Computed values

## monoclinic zirconia (space group P2_1/c, No. 14), Si incorporated on the Zr sublattice (SiZr), charge -1, spin 1/2, about C1 symmetry, nucleus: Zr with 7 O at 2.04 to 2.28 Å, 3.46 Å from the atom with the most spin
DD-PBE0 on HSE06 geometries results
quadrupole interaction constant eQV_zz/h for zirconium-91: -18.3 MHz
site spin magnetisation (Voronoi-cell integration): 0.012 electrons

## ordered Hf0.5Zr0.5O2 (space group Pc, No. 7), Ti incorporated on the Hf sublattice (TiHf), polar orthorhombic phase, Hf and Zr in alternate (001) planes, charge -1, spin 1/2, about C1 symmetry, nucleus: Zr with 7 O at 2.05 to 2.25 Å, 3.42 Å from the atom with the most spin
r2SCAN on HSE06 geometries results
remark: not checked against measurements
quadrupole interaction constant eQV_zz/h for zirconium-91: -15.9 MHz